Simulation summary

With DD-RSH-CAM, we obtain for a N-for-O substitution (NO) in ZrO2 (P4_2/nmc, no. 137) (remark: this charge state isn't settled) a nearest-neighbour N–O distance, charge state +5 of 1.22 angstrom, an off-centre displacement of the N atom at charge +5 of 0.47 angstrom, a nearest-neighbour N–O distance, charge state +4 of 1.32 angstrom, an off-centre displacement of the N atom at charge +4 of 0.34 angstrom, a nearest-neighbour N–O distance, charge state +2 of 1.37 angstrom and an off-centre displacement of the N atom at charge +2 of 1.26 angstrom.
With HSE06, we obtain for the N interstitial (N_i) in hexagonal GeO2 (remark: this charge state isn't settled) a nearest-neighbour N–O distance, charge state +3 of 1.18 angstrom, a nearest-neighbour N–O distance, charge state +2 of 1.12 angstrom, a nearest-neighbour N–O distance, charge state +1 of 1.17 angstrom, a nearest-neighbour N–O distance, charge state 0 of 1.26 angstrom and a nearest-neighbour N–O distance, charge state -1 of 1.42 angstrom.
Calculations on a N-for-O substitution (NO) in normal spinel MgAl2O4 with r2SCAN yield a nearest-neighbour N–O distance, charge state +4 of 1.34 angstrom, an off-centre displacement of the N atom at charge +4 of 1.51 angstrom, a nearest-neighbour N–O distance, charge state +2 of 1.46 angstrom, an off-centre displacement of the N atom at charge +2 of 0.89 angstrom, a nearest-neighbour N–Mg distance, charge state +1 of 2.02 angstrom and an off-centre displacement of the N atom at charge +1 of 0.20 angstrom.
Calculations on a N-for-O substitution (NO) in rutile (TiO2) with r2SCAN (remark: this charge state isn't settled) yield a nearest-neighbour N–O distance, charge state +5 of 1.40 angstrom, an off-centre displacement of the N atom at charge +5 of 1.73 angstrom, a nearest-neighbour N–O distance, charge state +4 of 1.35 angstrom and an off-centre displacement of the N atom at charge +4 of 1.35 angstrom.
With DD-RSH-CAM, we obtain for a N-for-O substitution (NO) in ferroelectric LiNbO3 a nearest-neighbour N–O distance, charge state +5 of 1.22 angstrom, an off-centre displacement of the N atom at charge +5 of 1.53 angstrom, a nearest-neighbour N–O distance, charge state +4 of 1.32 angstrom, an off-centre displacement of the N atom at charge +4 of 1.57 angstrom, a nearest-neighbour N–Nb distance, charge state -1 of 1.81 angstrom and an off-centre displacement of the N atom at charge -1 of 0.05 angstrom.
Calculations on interstitial N in α-Ga2O3 (R-3c) with DD-RSH-CAM yield a nearest-neighbour N–O distance, charge state +5 of 1.23 angstrom, a nearest-neighbour N–O distance, charge state +3 of 1.38 angstrom, a nearest-neighbour N–O distance, charge state +2 of 1.30 angstrom, a nearest-neighbour N–O distance, charge state 0 of 1.30 angstrom, a nearest-neighbour N–O distance, charge state -1 of 1.40 angstrom and a nearest-neighbour N–Ga distance, charge state -3 of 1.90 angstrom.
With HSE06, we obtain for interstitial N in α-quartz SiO2 (P3221) a nearest-neighbour N–O distance, charge state +3 of 1.07 angstrom, a nearest-neighbour N–O distance, charge state +2 of 1.12 angstrom, a nearest-neighbour N–O distance, charge state +1 of 1.20 angstrom, a nearest-neighbour N–O distance, charge state 0 of 1.30 angstrom, a nearest-neighbour N–O distance, charge state -1 of 1.43 angstrom and a nearest-neighbour N–Si distance, charge state -3 of 1.66 angstrom.
With DD-RSH-CAM, we obtain for N on O's site in HfZrO4 (P21) (an ordered alloy, on the 2a site with 2 Zr + 1 Hf + 1 O neighbours at a mean 2.21 Å) a nearest-neighbour N–O distance, charge state +5 of 1.22 angstrom, an off-centre displacement of the N atom at charge +5 of 1.85 angstrom, a nearest-neighbour N–O distance, charge state +4 of 1.31 angstrom, an off-centre displacement of the N atom at charge +4 of 1.60 angstrom, a nearest-neighbour N–O distance, charge state +3 of 1.41 angstrom and an off-centre displacement of the N atom at charge +3 of 1.47 angstrom.
Calculations on a N-for-F substitution (NF) in trigonal YOF with r2SCAN yield a nearest-neighbour N–O distance, charge state +4 of 1.28 angstrom, an off-centre displacement of the N atom at charge +4 of 0.45 angstrom, a nearest-neighbour N–O distance, charge state +3 of 1.37 angstrom, an off-centre displacement of the N atom at charge +3 of 0.23 angstrom, a nearest-neighbour N–O distance, charge state +2 of 1.28 angstrom and an off-centre displacement of the N atom at charge +2 of 1.30 angstrom.
Calculations on the N interstitial (N_i) in ceria (CeO2) with r2SCAN yield a nearest-neighbour N–O distance, charge state +2 of 1.36 angstrom.
With HSE06, we obtain for the N interstitial (N_i) in LiNbO3-type LiTaO3 a nearest-neighbour N–O distance, charge state +3 of 1.24 angstrom, a nearest-neighbour N–O distance, charge state +2 of 1.35 angstrom, a nearest-neighbour N–O distance, charge state 0 of 1.32 angstrom, a nearest-neighbour N–O distance, charge state -1 of 1.48 angstrom and a nearest-neighbour N–Ta distance, charge state -3 of 2.04 angstrom.
With r2SCAN, we obtain for a N-for-O substitution (NO) in monoclinic HfO2 (substitutional on Wyckoff letter e (multiplicity 4), CN(Hf) = 3, CN(O) = 1, overall mean neighbour distance 2.19 Å) a nearest-neighbour N–O distance, charge state +5 of 1.28 angstrom, an off-centre displacement of the N atom at charge +5 of 1.17 angstrom, a nearest-neighbour N–O distance, charge state +4 of 1.34 angstrom, an off-centre displacement of the N atom at charge +4 of 1.04 angstrom, a nearest-neighbour N–O distance, charge state +2 of 1.40 angstrom and an off-centre displacement of the N atom at charge +2 of 0.64 angstrom.
With r2SCAN, we obtain for interstitial N in WO3 (P21/c) a nearest-neighbour N–O distance, charge state +3 of 1.27 angstrom, a nearest-neighbour N–O distance, charge state +1 of 1.20 angstrom and a nearest-neighbour N–O distance, charge state 0 of 1.28 angstrom.
With HSE06, we obtain for N on O's site in MgO (Fm-3m) a nearest-neighbour N–O distance, charge state +3 of 1.28 angstrom, an off-centre displacement of the N atom at charge +3 of 1.06 angstrom, a nearest-neighbour N–Mg distance, charge state +1 of 2.20 angstrom, an off-centre displacement of the N atom at charge +1 of 0.00 angstrom, a nearest-neighbour N–Mg distance, charge state 0 of 2.13 angstrom and an off-centre displacement of the N atom at charge 0 of 0.00 angstrom.
With DD-RSH-CAM, we obtain for the N interstitial (N_i) in hexagonal La2O3 (P-3m1, no. 164) a nearest-neighbour N–O distance, charge state +3 of 1.23 angstrom, a nearest-neighbour N–O distance, charge state +2 of 1.33 angstrom, a nearest-neighbour N–O distance, charge state +1 of 1.22 angstrom, a nearest-neighbour N–O distance, charge state 0 of 1.33 angstrom and a nearest-neighbour N–O distance, charge state -1 of 1.40 angstrom.
With HSE06, we obtain for a N-for-O substitution (NO) in Pb2ZrTiO6 (R3m, no. 160) (at the 9b position, nearest neighbors 1 Zr, 1 Ti and 1 Pb, mean distance 2.19 Å) a nearest-neighbour N–O distance, charge state +5 of 1.26 angstrom, an off-centre displacement of the N atom at charge +5 of 2.23 angstrom, a nearest-neighbour N–O distance, charge state +4 of 1.34 angstrom, an off-centre displacement of the N atom at charge +4 of 1.83 angstrom, a nearest-neighbour N–Ti distance, charge state -1 of 1.93 angstrom and an off-centre displacement of the N atom at charge -1 of 0.06 angstrom.